With TASK, we obtain for N on Si's site near the interface of SiO2 on Si(001) (d_int = 2.8 Å (in Si, from interface #1)) (remark: one site in one model; includes a wider rearrangement of the stack; the same calculation in HSE06 missed its lab check) a transition level above valence band of Si (0/-1) of 0.29 eV. With hybrid DFT (HSE06), we obtain for an interstitial H atom near the interface of an Al₂O₃ layer on Si(001) (7.9 Å into the Si from interface 2, the lower (001) face of Si against Al2O3, bonded to 2 Si at charge +1, bonded to 1 Si at charge -1) (remark: one site in one model; a metastable level; this method missed its lab check) a transition level above valence band of Si (+1/0) of 0.82 eV, a transition level below conduction band of Si (+1/0) of 0.31 eV, a transition level above valence band of amorphous Al2O3 (+1/0) of 4.22 eV, a transition level below conduction band of amorphous Al2O3 (+1/0) of 1.22 eV, a transition level above valence band of Si (0/-1) of 0.72 eV and a transition level below conduction band of Si (0/-1) of 0.41 eV. With HISS, we obtain for missing N atom near the interface of a Si₄O₅N₂ film on Si(001) (within a-Si₄O₅N₂, 1.0 Å beyond interface 2, first shell of 3 Si) (remark: one site in one model; one charge is only metastable; the defect moves or rebonds away from this site; the same calculation in HSE06 missed its lab check) a transition level above valence band of Si (0/-1) of 1.59 eV. Calculations on an interstitial H atom near the interface of a HfO₂ layer on Si(001) (6.9 Å into the amorphous HfO2 from interface 2, the lower (001) face of Si against HfO2, bonded to 1 O at charge +1, bonded to 2 Hf at charge -1) with HISS (remark: one site in one model; one charge is only metastable; the same calculation in HSE06 missed its lab check) yield a transition level above valence band of Si (+1/-1) of 1.44 eV. Calculations on a silicon vacancy close to the Si(001)/Si₃N₄ interface (2.5 Å into the Si from interface 2, at a site bonded to 4 Si) with TASK (remark: one site in one model; includes a wider rearrangement of the stack; not converged with the cell's size; the same calculation in HSE06 missed its lab check) yield a transition level above valence band of Si (0/-1) of 0.94 eV. With hybrid DFT (HSE06), we obtain for H_i near the interfaces of HfO₂ with a SiO₂ interlayer on Si(110) (5.2 Å into the amorphous HfO2 from interface 3, the second interface of SiO2 with HfO2, bonded to 1 O at charge +1, bonded to 2 Hf at charge -1) (remark: one site in one model; its depth differs with its charge; this method missed its lab check) a transition level above valence band of Si (+1/-1) of 0.61 eV, a transition level below conduction band of Si (+1/-1) of 0.51 eV, a transition level above valence band of amorphous HfO2 (+1/-1) of 3.31 eV, a transition level below conduction band of amorphous HfO2 (+1/-1) of 2.25 eV, a transition level above valence band of amorphous SiO2 (+1/-1) of 3.81 eV and a transition level below conduction band of amorphous SiO2 (+1/-1) of 3.66 eV.